First-principles data

When Br-substituted α-Al2O3(0001) (initially bare, 5.1 O replaced per nm², 2 Br per replaced O) (1.37 nm² surface cell) is calculated with r²SCAN+rVV10 (remark: a rebuilt layer, which a real surface needn't reach), the mean Bader charge before the modification (surface Al bonded to 1 Br of the added atoms) is 2.58 e, the mean length of the intact back bonds to O before the modification (surface Al bonded to 1 Br of the added atoms) is 1.833 Å and the mean length of the intact back bonds to O after the modification (surface Al bonded to 1 Br of the added atoms) is 1.853 Å.
We ran r²SCAN+rVV10 on SrO-terminated tetragonal SrTiO3(001), initially clean, with 7.4 HBr nm⁻² adsorbed (1.21 nm² surface cell) (remark: a rebuilt layer, which a real surface needn't reach) and found that its mean Bader charge before the modification (surface Sr bonded to 1 Br of the added atoms) is 1.61 e, its mean Bader charge after the modification (surface Sr bonded to 1 Br of the added atoms) is 1.64 e, its mean length of the intact back bonds to O before the modification (surface Sr bonded to 1 Br of the added atoms) is 2.677 Å and its mean length of the intact back bonds to O after the modification (surface Sr bonded to 1 Br of the added atoms) is 2.696 Å.